DFT results

Q: What does DFT-PBEsol give for L12 Ir3Zr [Pm-3m]?
A: The calculated electronic band gap is 0.00 eV.

Q: What does DFT-PBEsol give for an ultrathin sheet of thallous iodide (isotropic in-plane strain of +2%)?
A: The valence band maximum below the vacuum level is 5.33 eV.

Q: What does DFT-PBEsol give for B2NAs [P-3m1] (remark: doubtful: it includes the strain energy of another functional's geometry)?
A: The ΔE_f is -0.11 eV atom⁻¹.

Task: estimate the MACE-MPA-0 (machine-learned potential) result for CrN3Zr2 [I4/mmm] (remark: without LO-TO splitting).
Answer: top zone-centre optical mode 569 cm^-1

Q: What does AM05 give for ScInGaN3 [P3m1] (-2.4% biaxial strain in the (10-10) plane)?
A: The calculated smallest valence-to-conduction band gap at the same k-point is 1.892 eV.

Q: What does DFT-PBEsol give for FeMnNi6 [P4/mmm]?
A: The density of states within about 0.2 eV of the Fermi energy is 0.781 states/eV per atom, the spin polarisation of the electronic states near the Fermi level is -30.53 % and the largest local spin magnetic moment μ_spin is 3.232 μ_B.

Task: estimate the DFT (r2SCAN) result for Al3Ta2 [P4/m] (constrained to the Ta2Ga3 lattice).
Answer: density of states within about 0.2 eV of the Fermi energy 0.391 states/eV per atom

Q: What does PBE+D3(BJ) give for AgNbP2Se6 [C2]?
A: The calculated density is 5.305 g/cc, the mean distance to the closest neighbouring atom is 2.331 Å, the length of lattice vector a is 6.224 Å, the lattice constant b is 11.72 Å, the c lattice constant is 6.584 Å and the conventional unit cell angle β is 106.2 °.

Q: What does PET-MAD-S 1.6 (machine-learned potential) give for CsScCl4 [P42/nmc]?
A: The lowest zone-center optical phonon frequency (negative if imaginary) is -41.59 cm^-1.

Task: estimate the DFT-PBE result for Al2CoIr [P4/mmm] (+2.4% uniaxial strain parallel to [100]).
Answer: density of states within about 0.2 eV of the Fermi energy 0.290 states/eV per atom, avg. Fermi velocity v_F 4.304 10⁵ m/s, spin polarisation of the electronic states near the Fermi level 19.75 % and largest local spin magnetic moment μ_spin 0.313 μ_B

Q: What does PET-OMAD-S (machine-learned potential) give for ordered Ge0.9Si0.1 [R3m] (-3.6% biaxial strain parallel to (0001))?
A: The energy difference ΔE with respect to the unstrained lattice is 29.39 meV/atom and the mean in-plane stress (negative in compression) is -6.051 GPa.

Q: What does DFT-PBE give for a sheet of PbS (remark: without LO-TO splitting)?
A: The top zone-centre optical mode is 263 cm^-1.

Task: estimate the RPBE result for ordered NiSn0.25Si0.75 [R3].
Answer: calculated electronic band gap 0.00 eV

Task: estimate the PET-OMat-S (machine-learned potential) result for Al2Co [Fddd].
Answer: lowest zone-center optical phonon frequency (negative if imaginary) 85.40 cm^-1

Q: What does PBE+U give for GdNi8Rh2Si2 [P4/nmm]?
A: The net magnetic moment μ is 0.51 μB/atom.

Q: What does PET-OMat-S (machine-learned potential) give for AlNbC2 [P63mc]?
A: The elastic stiffness constant C44 is 65.01 GPa.